Simulation summary

Compound  Symmetry  Method  Result
monoclinic Rh₂CaSb₂  No. 12  DFT-r2SCAN  mean Bader charge (Ca) 1.46 e; mean Bader charge (Rh) -0.75 e; mean Bader charge (Sb) 0.03 e
orthorhombic Fr₂Sb₃  No. 69  r2SCAN+rVV10  mean Bader charge (Fr) 0.73 e; mean Bader charge (Sb) -0.48 e
tetragonal NiNd₂O₄  No. 139  r2SCAN+U  mean Bader charge (Nd) 2.16 e; mean Bader charge (Ni) 1.26 e; mean Bader charge (O) -1.39 e
rhombohedral Zr₂SbAs  No. 160  DFT-r2SCAN  mean Bader charge (Zr) 1.53 e; mean Bader charge (Sb) -1.29 e; mean Bader charge (As) -1.76 e
monoclinic GdKP₄O₁₂  No. 14  DFT-r2SCAN  mean Bader charge (K) 0.91 e; mean Bader charge (Gd) 2.36 e; mean Bader charge (P) 3.87 e; mean Bader charge (O) -1.56 e
hexagonal Ti₃PtN₂  No. 194  DFT-r2SCAN  mean Bader charge (Pt) -1.34 e; mean Bader charge (Ti) 1.68 e; mean Bader charge (N) -1.85 e
tetragonal La₂SrB₁₈  No. 123  DFT-r2SCAN  mean Bader charge (Sr) 1.51 e; mean Bader charge (La) 1.78 e; mean Bader charge (B) -0.28 e
orthorhombic InZnZr  No. 38  DFT-r2SCAN  mean Bader charge (Zr) 1.11 e; mean Bader charge (Zn) -0.53 e; mean Bader charge (In) -0.58 e
Sc12Pt6In  Im-3  DFT-r2SCAN  mean Bader charge (Sc) 1.37 e; mean Bader charge (Pt) -2.22 e; mean Bader charge (In) -3.06 e
VFeNiPt  I-4m2  DFT-r2SCAN  mean Bader charge (V) 1.16 e; mean Bader charge (Fe) 0.32 e; mean Bader charge (Ni) -0.21 e; mean Bader charge (Pt) -1.26 e
orthorhombic Ga₃Y₇N₂  No. 65  DFT-r2SCAN  mean Bader charge (Y) 1.49 e; mean Bader charge (Ga) -2.11 e; mean Bader charge (N) -2.06 e
monoclinic NpK₃F₆  No. 14  r2SCAN+U  mean Bader charge (K) 0.89 e; mean Bader charge (Np) 2.31 e; mean Bader charge (F) -0.83 e
Sr2PdGe2  C2/m  DFT-r2SCAN  mean Bader charge (Sr) 1.36 e; mean Bader charge (Pd) -0.92 e; mean Bader charge (Ge) -0.91 e
trigonal MnCaTeO₆  No. 163  r2SCAN+U  mean Bader charge (Ca) 1.69 e; mean Bader charge (Mn) 2.02 e; mean Bader charge (Te) 3.43 e; mean Bader charge (O) -1.19 e
C23H14N2  P21  r2SCAN+rVV10  mean Bader charge (C) 0.08 e; mean Bader charge (H) 0.06 e; mean Bader charge (N) -1.34 e
triclinic Ta₃Li₃TeO₁₂  No. 1  DFT-r2SCAN  mean Bader charge (Li) 0.91 e; mean Bader charge (Ta) 3.06 e; mean Bader charge (Te) 3.53 e; mean Bader charge (O) -1.29 e